Computed values

orthorhombic As1 Cl1 Ga1 Li1 (I2$_{1}$2$_{1}$2$_{1}$)
functional: PBE
remark: doubtful
mean clamped-ion dielectric constant: 6.220
isotropically averaged refractive index n(λ → ∞): 2.494